At the PBEsol level, trigonal Co1 O6 Zn5 (space group P3m1, trigonal) shows a largest spin moment on one atom of 2.520 μB.

According to HSE06, a 2D sheet of Hf1 Te4 V1 has a largest spin moment on one atom of 1.840 μB.